aqueous half-reaction [GeF2(OH)4]²⁻ + 2 H⁺ + 2 e⁻ → [GeOF2]²⁻ + 3 H2O by ωB97M-V/C-PCM//B3LYP-D4 with no outer waters (remark: the same calculation in ωB97M-V/SMD missed its lab check) => standard electrode potential vs SHE -0.48 V
diffusion of the interstitial F along the coherent interface of C54 TiSi2(001) with O-terminated α-quartz SiO2(0001), 0.1° twist, 1:1 matching of 2D unit cells, -2.9% and -3.4% strain on the SiO2 side, axes a, b, c in order of increasing length by r²SCAN (remark: this method missed its lab check; an idealized interface; some host atoms leave their sites in the lowest form) => segregation energy relative to the same defect in bulk TiSi2 (negative = favourable) -3.74 eV
monoclinic HfO2 (space group P21/c, No. 14), lanthanum–nitrogen defect pair (La_Hf–N_O), charge -1, spin 1/2, on the O site with 4 Hf at a mean 2.20 Å, about C1 symmetry, nucleus: Hf with 6 O at 2.04 to 2.32 Å and 1 N at 2.17 Å, 2.17 Å from the atom with the most spin by r2SCAN on HSE06 geometries (remark: this charge is never the stable one; the isotropic part lacks core polarization) => ¹⁷⁷Hf isotropic hyperfine parameter a_iso -22.4 MHz, dipolar ¹⁷⁷Hf hyperfine coupling constant T (A∥ = a_iso + 2T) -0.92 MHz
CoSi (space group P213, No. 198), one H atom captured by the Co monovacancy by r²SCAN (remark: not checked against measurements) => base-10 logarithm of the number of vacancies per host atom needed to bind half of the hydrogen atoms at 100 °C -4.3, base-10 logarithm of the number of vacancies per host atom needed to bind half of the hydrogen atoms at 400 °C -2.8, base-10 logarithm of the number of vacancies per host atom needed to bind half of the hydrogen atoms at 800 °C -2.1
GaN, phosphorus–fluorine defect pair (P_N–F_i), charge +1, Cs symmetry, atom: the defect's P, with 1 F and 3 Ga as neighbours by r²SCAN => on-site force constant along the stiffest axis (all other atoms fixed) 27.6 eV/Å², intermediate principal value of the onsite force-constant tensor Φii (all other atoms clamped) 21.3 eV/Å², lowest eigenvalue of the single-atom Hessian (all other atoms frozen) 17.5 eV/Å²
single oxygen vacancy near the interface between (100)-oriented orthorhombic HfO2 and the amorphous Al2O3 beneath it, interface 1, depth 1.3 Å into a-Al2O3, 3 aluminum neighbors by r²SCAN (remark: one site in one model; a metastable level in HSE06; includes a wider rearrangement of the stack; not converged with the cell's size; a lower structure may be missing; the same calculation in HSE06 missed its lab check) => ε(+2/+1) above the valence band of orthorhombic-phase HfO2 3.62 eV
amorphous indium-gallium oxide (1:1 In:Ga), Ga atom (bonded to 4 O; 3.55 Å from the defect) at an O vacancy holding one H (charge +1; as H on metal; the missing O was bonded to 1 In and 2 Ga; nearest metals Ga at 1.9 Å, Ga at 1.9 Å, In at 2.4 Å, In at 3.4 Å and Ga at 3.5 Å) by r²SCAN (remark: such values missed their lab check; a learned potential made the glass) => C_Q(⁷¹Ga) -25.3 MHz, asymmetry ηQ of the quadrupole coupling tensor 0.87
amorphous mixed oxide of indium, gallium and zinc in the atomic proportions 1:2:1, O atom (bonded to 1 In and 2 Ga; 3.17 Å from the defect) at interstitial H (charge -1; as a hydroxyl; nearest metals In at 2.6 Å, In at 2.6 Å, Ga at 2.7 Å, Ga at 2.8 Å and Ga at 3.0 Å) by HSE06 on r2SCAN geometries (remark: such values missed their lab check; a learned potential made the glass; metals trap two of the electrons, and in HSE06 such forms are almost never as stable as charge +1; includes a lasting rearrangement of the glass) => nuclear quadrupole coupling constant C_Q of ¹⁷O 6.04 MHz